Compound & Symmetry & System & Functional & Remark & ΔE relative to the Cm ordered structure (82% unlike pairs) [meV per atom] \\
\hline
NiAg2Cu2Ir2 & P1 & P1 order with 46% unlike pairs & r2SCAN+rVV10 & doubtful: it includes the strain energy of another functional's geometry & -107.1 \\